Computed values

| Formula | Space group | System | Theory | Result |
|---|---|---|---|---|
| Ba2Cu3Ag14(10-11) surface | R-3m, rhombohedral | - | DFT (r2SCAN) | WF 3.20 eV |
| Ga2Zr7N7 | P4/nmm, tetragonal | - | DFT (LDA) | net magnetic moment μ 0.00 μB/atom |
| MnFe(102) surface | Pmma, orthorhombic | - | DFT (r2SCAN) | WF 4.28 eV |
| NaSrB2S4 | I4/mcm | - | DFT (r2SCAN) | net magnetic moment μ 0.12 μB/atom |
| ordered Ba0.8Sr0.2O2 | I4/m, tetragonal | - | the study of doping limits (r2SCAN, against HSE06's band edges) | p-type pinning energy relative to the VBM -0.03 eV; depth of the n-type pinning level below the bottom of the conduction band 1.84 eV |
| TaFeAs | F-43m, cubic | - | DFT (r2SCAN) | net magnetic moment μ 0.00 μB/atom |
| CaSnTe2 | Fd-3m, cubic | hydrogen in an interstitial position (H_i) | r2SCAN+rVV10, against HSE06's band edges | formation energy of interstitial H⁺ with the Fermi level at the valence band maximum 1.28 eV |
| ordered Cs4.5K1.5MnW2O12 | P1, triclinic | - | r2SCAN+U | bulk modulus B0 23 GPa |
| Ba2In2Te3 | R-3m, rhombohedral | - | r2SCAN+rVV10 | G-modulus 18 GPa; Young's modulus 44 GPa |
| Pt4Sn | Cmmm, orthorhombic | - | DFT (r2SCAN) | average volume per atom 16.1 Å3/atom |
| CeCdZr3N6 | Cmc21, orthorhombic | - | DFT (r2SCAN) | net magnetic moment μ 0.00 μB/atom |
| distrontium ruthenate (Sr2RuO4) | Pbam, orthorhombic | - | DFT (r2SCAN) | formation enthalpy -2.27 eV/atom |